First-principles data

Q: What does rev-vdW-DF2 give for CH3CH2CHC adsorbed on Ir(211)?
A: The shortest interfacial C–Ir bond, adsorbate C to surface Ir is 2.00 Å and the maximum C–C bond distance in the adsorbate is 1.52 Å.